{"compound": "carbon (C)", "space_group": "P6₃/mmc", "system": "graphite-like structure, under pure shear stress on (0001) along [21̄1̄0]", "method": "rev-vdW-DF2", "remark": "so low a stress is rough, and there may be a later peak", "Cauchy shear stress τ under 1.4% shear deformation [GPa]": 0.06, "Cauchy shear stress τ under 3.5% shear deformation [GPa]": 0.14, "Cauchy shear stress τ under 7% shear deformation [GPa]": 0.23, "Cauchy shear stress τ under 8.8% shear deformation [GPa]": 0.25, "Cauchy shear stress τ under 10.5% shear deformation [GPa]": 0.24, "Cauchy shear stress τ under 14% shear deformation [GPa]": 0.17}
{"compound": "amorphous phase of InGaZnO₄ (3 K/ps quench)", "system": "O atom (neighbours Zn at 1.86 Å (which has 4 O), In at 2.06 Å (6 O), In at 2.09 Å (6 O)), defect-free, melt-quenched sample 1", "method": "LAK ΔSCF on r²SCAN geometries", "remark": "not checked against measurements; a learned potential made the glass", "O 1s core-level shift (CLS) from the mean O binding energy in the pristine film [eV]": -0.57}
{"compound": "SiMe3Cl adsorbed on fluorinated anatase TiO2(101), with 5.2 terminal F and 5.2 bridging F per nm²", "system": "0.86 intact molecules per nm²", "method": "HSE06-D3//r²SCAN+rVV10", "remark": "not checked against measurements", "adsorption energy (negative if bound) [eV]": -0.48}
{"compound": "low-cristobalite SiO₂ (101) facet terminated by single silanols at 4.9/nm²", "system": "C atom (in C6H19HfN4; bonded to 3 H and C; one of 2 alike) of the adsorbed product of the step O-Hf(NEtMe)3* + N2H4 → O-Hf(NEtMe)2(NHNH2)* + HNEtMe (earlier: Hf(NEtMe)4 binds at O-H and loses NEtMe as HNEtMe), surface coverage 0.61 nm⁻²", "method": "r²SCAN on r²SCAN+rVV10 geometries", "remark": "the product may have lower forms", "ground-state q_Bader(C) [e]": 0.06, "Bader charge on C in the core-hole state, including the charge of the hole [e]": -1.08, "adsorbate's uptake of Bader electrons in response to core ionisation (overstates the charge transfer)": 0.06, "full span of initial-state C 1s XPS shifts within the set of like atoms (highest − lowest) [eV]": 0.15}
{"compound": "gaseous InH(NMe3)", "system": "name: hydrido(trimethylamine)indium", "method": "binary-encounter-Bethe (BEB) theory on Hartree-Fock orbitals with an ωB97M-V threshold", "remark": "not checked against measurements", "σ_ion (total, electron impact, 8 eV) [Å²]": 0.505, "σ_ion (total, electron impact, 10 eV) [Å²]": 1.42, "σ_ion (total, electron impact, 12 eV) [Å²]": 2.33, "σ_ion (total, electron impact, 15 eV) [Å²]": 3.76, "σ_ion (total, electron impact, 20 eV) [Å²]": 6.73, "σ_ion (total, electron impact, 30 eV) [Å²]": 11.1}
{"compound": "SiCl₂Br → SiClBr + Cl (gas phase)", "method": "CCSD(T)//ωB97X-D3(BJ)", "remark": "not checked against measurements", "bond cleavage energy at 0 K [eV]": 2.79}
{"compound": "amorphous 10:1:1 indium-gallium-zinc oxide", "system": "O atom (neighbours In at 2.03 Å (which has 6 O), In at 2.04 Å (6 O), In at 2.05 Å (6 O); 3.25 Å from the defect) at interstitial H (charge -1; as H on metal; nearest metals In at 1.8 Å, In at 2.1 Å, Ga at 2.9 Å, In at 3.6 Å and In at 3.7 Å)", "method": "HSE06 on r²SCAN geometries", "remark": "such values missed their lab check; a learned potential made the glass; usually not the lowest form at this charge", "¹⁷O quadrupolar coupling constant C_Q [MHz]": 4.06, "quadrupolar asymmetry": 0.72}
{"compound": "an adlayer of NH3 on Ru(10-15)", "system": "1.35 nm² cell", "method": "RPBE//rev-vdW-DF2", "remark": "at best metastable in rev-vdW-DF2; the program warned about an electronic state", "coverage-averaged adsorption energy at 8.9/nm², per adsorbate, negative when stable [eV]": -0.04}
{"compound": "o-ZrO₂ (Pca2₁, polar)", "system": "(101)-oriented film, -3% biaxial strain", "method": "DFT-PBEsol", "remark": "not checked against measurements", "cell parameter a [Å]": 5.259, "b-axis length [Å]": 4.899, "c-axis lattice constant [Å]": 5.064}
{"compound": "amorphous 3:1:2 indium-gallium-zinc oxide", "system": "In atom (bonded to 6 O; 3.74 Å from the defect) at an O vacancy (charge 0; the missing O was bonded to 1 In, 2 Ga and 1 Zn; nearest metals In at 1.7 Å, Ga at 2.0 Å, Zn at 2.1 Å, Ga at 2.2 Å and In at 3.7 Å)", "method": "HSE06 on r²SCAN geometries", "remark": "such values missed their lab check, which had only other elements; a learned potential made the glass; it may ionize in a larger cell; the sign means little, as η is near 1", "indium-115 quadrupolar coupling C_Q [MHz]": 119}
{"compound": "Nb-substituted R3m InGaZnO₄ (Zn-site fraction 6.25%, dopant density 7.7×10²⁰ cm⁻³)", "system": "Ga and Zn on separate crystal planes, periodically arranged neutral dopants, cell fixed to the undoped r2SCAN one, spin-orbit interaction omitted", "method": "LAK on r²SCAN geometries", "remark": "not checked against measurements; dopant states pin the Fermi level, so the carrier count is an estimate", "host-core-aligned shift of the valence band maximum (VBM) with doping [eV]": -0.085, "retained spectral weight at the valence band maximum (VBM) [%]": 81, "VBM weight on Nb [%]": 0.2, "exchange splitting of the valence band maximum (minority minus majority spin) [eV]": 0.002, "ΔEC on doping (host-core aligned) [eV]": 0.001, "band-unfolding weight of the CBM state [%]": 99}
{"compound": "SiHBr₃(ads) → SiBr₃(ads) + H(ads) on Si-terminated Mo₃Si(110)", "method": "optB88-vdW//rev-vdW-DF2", "remark": "not checked against measurements", "ΔE of reaction with adsorbates at infinite separation [eV]": -1.09}
{"compound": "the gas-phase ion-pair formation e⁻ + B(SiMe3)Cl2 → B(SiMe3)Cl⁺ + Cl⁻ + e⁻", "method": "PBE0-D3(BJ)//ωB97X-D3(BJ)", "remark": "not checked against measurements", "thermodynamic threshold energy at 0 K [eV]": 7.90}
{"compound": "aqueous conversion of [Sr(C5H7O2)(H2O)6]⁺ (dodecahedral, singlet, ligand bound by 2 carbonyl O) to [Sr(C5H7O2)(H2O)5]⁺ (pentagonal bipyramidal, singlet, ligand bound by 2 carbonyl O)", "system": "balanced by liquid water; ligand, in any protonation state: acetylacetonate", "method": "r²SCAN-D4/SMD//B3LYP-D4 with no outer waters", "remark": "not checked against measurements", "standard Gibbs energy difference (products − reactants) at 25 °C [kJ/mol]": 7.8}
{"compound": "(307)[010] symmetric tilt GB in C11b-structured WSi₂", "method": "DFT-PBEsol", "remark": "not checked against measurements; the cut leaves faces that lie above the crystal's plain ones", "work of separation [J/m2]": 4.22}
{"compound": "gas-phase reaction MoOF4 + Si(NH2)4 → Mo(OSi(NH2)3)(NH2)F4", "system": "second reactant: a molecular model of an amino group; surface modeled: silicon nitride", "method": "ωB97X-D3(BJ)", "molar reaction entropy ΔrS at T = 298 K and p = 1 bar [J/(mol K)]": -157.2, "zero-point energy correction to the reaction enthalpy [kJ/mol]": 5.3}